Formula	Space group	Method	E_f [eV/atom]
NbOF2	P4/mmm	AM05	-2.71